DFT results

| compound | symmetry | case | experiment | method | remark | result |
|---|---|---|---|---|---|---|
| dimolybdenum boride | I4/m | - | - | time-dependent LDA | - | main EELS peak energy (TDDFT) 25.2 eV |
| Sn3Na4O8 | P4132 | - | - | r2SCAN | - | atomic volume 13 Å3/atom |
| NbScCa2O6 | R3 | - | - | r2SCAN | without LO-TO splitting | top zone-centre optical mode 800 cm^-1 |
| Ba2NbSbO6 | R3 | - | - | r2SCAN | - | E_f -2.7 eV per atom |
| Sn2AlCuP4 | I-42m | - | - | r2SCAN | - | CBM effective mass 0.19 m₀ |
| V2SrLi2O7 | I4/mmm | - | - | r2SCAN | - | E_f -2.6 eV per atom |
| DyLa3C8 | P4/mmm | - | - | PBEsol | - | average linear CTE at 300 K from full quasi-harmonic PBEsol calculations 10.1 ppm/K; magnitude ratio of negative to positive mode contributions to the CTE at 300 K (PBEsol) 3 % |
| TaMg2N3 | C2/c | - | - | r2SCAN | - | magnetic moment per atom 0.0 Bohr magnetons per atom |
| fluorite-type cobalt disilicide | - | - | superconducting temperature 1.4 K | isotropic Eliashberg theory in PBEsol | - | T_c (isotropic Migdal–Eliashberg) 0.3 K |
| tricalcium tungstate | R3 | - | - | PBEsol | - | magnetic moment per atom 0.0 Bohr magnetons per atom |
| NaN | Immm | - | - | r2SCAN | - | calculated density 2.12 g/cm3; energy above the convex hull of competing phases 19 meV atom⁻¹; cohesion energy 3.02 eV per atom |
| YO | Fm-3m | - | - | r2SCAN | - | atomic volume 14 Å3/atom |
| CaZrF6 | R-3 | - | - | r2SCAN+rVV10 | - | magnetic moment per atom 0.0 Bohr magnetons per atom |
| Pt3K4 | R-3m | - | - | r2SCAN | - | ion-clamped dielectric constant 7.47 |
| SnNaTeI | Pmm2 | gap: G0W0, wavelength: 1064, thickness: 500 | - | r2SCAN+rVV10 with independent particles and G0W0's gap | - | difference in optical absorption threshold between polarizations 0.41 eV; maximum theoretical power conversion efficiency (PCE) of a solar absorber layer 500 nm thick 23.0 %; high-frequency dielectric constant ε_∞ in the independent-particle approximation 16.89 |
| Na2KBN2 | I4/mmm | - | - | r2SCAN | - | ion-clamped dielectric constant 3.01; minimum optical vibrational frequency 90 cm^-1; highest zone-centre vibrational frequency including the LO shift 1766 cm^-1; frequency ω for in-phase motion of sodium and its periodic copies 217 cm^-1 |
| Au2Nb2Ti | I4mm | - | - | phonons alone in PBEsol, at 300 K | - | electron mean free path λ (300 K) 5.4 nm |
| PtOs2 | R-3m | - | - | time-dependent r2SCAN | - | main EELS peak energy (TDDFT) 32.8 eV |
| Ni6NbSc | Pmm2 | - | - | r2SCAN | - | computed energy band gap 0.0 eV |
| PdSeS | Pca21 | - | - | r2SCAN+rVV10 | - | atomic volume 21 Å3/atom |
| Li8GeO6 | Cm | - | - | HSE06 | - | E_f -1.9 eV per atom |
| La4GeI5 | C2/m | - | - | r2SCAN+rVV10 | - | magnetic moment per atom 0.0 Bohr magnetons per atom |
| Hg4SbF5 | C2 | - | - | r2SCAN+rVV10 | - | computed Kane parameter E_p for the transition across the lowest direct bandgap 5.70 eV |
| KTiO4B | P3 | - | - | r2SCAN | - | atomic volume 13 Å3/atom |
| BaSiB2O6 | R-3 | - | - | r2SCAN | - | E_f -2.9 eV per atom |
| Th2B3C2 | Cmmm | - | - | PBEsol | - | E_f -0.5 eV per atom |
| Zn3ScP3 | R3m | - | - | r2SCAN, of the electrons alone, at long wavelengths | - | refractive index 3.754; linear birefringence 0.007 |
| HgCl4 | I4/m | - | - | HSE06 | - | computed direct band gap 1.08 eV |
| Zr6FeBi2 | P-62m | - | - | PBEsol | - | E_f -0.4 eV per atom |
| Y4SiS3 | I4/mmm | - | - | isotropic Eliashberg theory in PBEsol | - | T_c (isotropic Migdal–Eliashberg) 0.0 K |
| scandium phosphide | P-6m2 | - | - | r2SCAN | - | magnetic moment per atom 0.0 Bohr magnetons per atom |
| PtKSbO4 | Pnma | temperature: 300 | - | Boltzmann equation in r2SCAN | - | directionally averaged lattice thermal conductivity κ_L at 300 K from the r2SCAN phonon BTE 6.86 W/mK; smallest principal value of the lattice thermal conductivity tensor at 300 K calculated with the r²SCAN functional 0.85 W/mK; lattice thermal conductivity anisotropy κ_max/κ_min at 300 K (r2SCAN) 17.3; r2SCAN average phonon linewidth-to-frequency ratio at 300 K 1.6 %; off-diagonal share of the lattice thermal conductivity at 300 K from r2SCAN Boltzmann transport 4 % |